DFT results

- amorphous 3:1:1 indium-gallium-zinc oxide, In atom (bonded to 5 O; 3.85 Å from the defect) at an O vacancy with one H 2.7 Å away (charge -1; as H on metal; the missing O was bonded to 2 In and 1 Ga; the metals nearest to the vacant site are In at 1.5 Å, Ga at 1.7 Å, In at 2.9 Å, Zn at 3.2 Å and In at 3.3 Å): LAK on r2SCAN geometries (remark: such values missed their lab check, which had only other elements; a learned potential made the glass; metals trap two of the electrons, and in HSE06 such forms are almost never as stable as charge +1; includes a lasting rearrangement of the glass) C_Q(¹¹⁵In) 317 MHz
- amorphous 2:3:1 indium-gallium-zinc oxide, In atom (with a share of the trapped electrons; neighbours O at 2.17, 2.27, 2.27 and 2.40 Å; H at 1.91 Å; nearest metal Ga at 2.82 Å; 1.77 Å from the defect) at an O vacancy holding one H (charge -1; as H on metal; the missing O was bonded to 1 In, 1 Ga and 1 Zn; nearest metals In at 1.8 Å, Zn at 2.1 Å, Ga at 2.3 Å, In at 3.2 Å and In at 3.3 Å): LAK on r2SCAN geometries (remark: such values missed their lab check, which had only other elements; a learned potential made the glass; it may ionize in a larger cell; metals trap two of the electrons, and in HSE06 such forms are almost never as stable as charge +1; includes a lasting rearrangement of the glass) C_Q(¹¹⁵In) 282 MHz, quadrupolar asymmetry parameter η$_Q$ 0.34
- amorphous 2:1:1 indium-gallium-zinc oxide, In atom (with a share of the trapped electrons; neighbours O at 2.10, 2.14, 2.23 and 2.36 Å; nearest metal In at 2.86 Å; 3.39 Å from the defect) at interstitial H (charge -1; as a hydroxyl; nearest metals Zn at 2.6 Å, Ga at 2.7 Å, In at 2.7 Å, In at 2.7 Å and Zn at 3.1 Å): LAK on r2SCAN geometries (remark: such values missed their lab check, which had only other elements; a learned potential made the glass; it may ionize in a larger cell; metals trap two of the electrons, and in HSE06 such forms are almost never as stable as charge +1) C_Q(¹¹⁵In) -278 MHz, quadrupolar asymmetry parameter η$_Q$ 0.32
- amorphous In$_2$O$_3$ (a-In$_2$O$_3$), In atom (bonded to 5 O; 2.90 Å from the defect) at interstitial H (charge +1; as a hydroxyl; nearest metals In at 2.4 Å, In at 2.6 Å, In at 2.7 Å, In at 2.9 Å and In at 3.0 Å): LAK on r2SCAN geometries (remark: such values missed their lab check, which had only other elements; a learned potential made the glass; the sign means little, as η is near 1) C_Q(¹¹⁵In) -204 MHz
- amorphous 2:1:3 indium-gallium-zinc oxide, In atom (bonded to 5 O; 3.20 Å from the defect) at interstitial H (charge +1; as a hydroxyl; nearest metals In at 2.6 Å, Ga at 2.6 Å, In at 2.7 Å, In at 3.1 Å and In at 3.2 Å): DFT (r2SCAN) (remark: such values missed their lab check, which had only other elements; a learned potential made the glass; includes a lasting rearrangement of the glass) C_Q(¹¹⁵In) -213 MHz, quadrupolar asymmetry parameter η$_Q$ 0.86
- In-Ga-O in the amorphous phase (In:Ga at. ratio 1:1), In atom (bonded to 5 O; 3.66 Å from the defect) at interstitial H (charge -1; as a hydroxyl; nearest metals Ga at 2.3 Å, In at 2.6 Å, In at 2.7 Å, Ga at 2.7 Å and Ga at 2.7 Å): HSE06 on r2SCAN geometries (remark: such values missed their lab check, which had only other elements; a learned potential made the glass; metals trap two of the electrons, and in HSE06 such forms are almost never as stable as charge +1; includes a lasting rearrangement of the glass; the sign means little, as η is near 1) C_Q(¹¹⁵In) -232 MHz
- In-Ga-O in the amorphous phase (In:Ga at. ratio 3:1), In atom (bonded to 5 O at 2.04 to 2.30 Å), defect-free, quenched sample 6: DFT (r2SCAN) (remark: such values missed their lab check, which had only other elements; a learned potential made the glass) C_Q(¹¹⁵In) -183 MHz, quadrupolar asymmetry parameter η$_Q$ 0.40
- In-Zn-O in the amorphous phase (In:Zn at. ratio 1:3), In atom (with a share of the trapped electrons; neighbours O at 2.11, 2.22 and 2.27 Å; nearest metal Zn at 2.72 Å; 1.88 Å from the defect) at an O vacancy holding one H (charge -1; as H on metal; the missing O was bonded to 3 In and 1 Zn; nearest metals Zn at 1.8 Å, In at 1.9 Å, Zn at 2.0 Å, In at 2.8 Å and In at 3.7 Å): DFT (r2SCAN) (remark: such values missed their lab check, which had only other elements; a learned potential made the glass; it may ionize in a larger cell; metals trap two of the electrons, and in HSE06 such forms are almost never as stable as charge +1; includes a lasting rearrangement of the glass) C_Q(¹¹⁵In) -428 MHz, quadrupolar asymmetry parameter η$_Q$ 0.32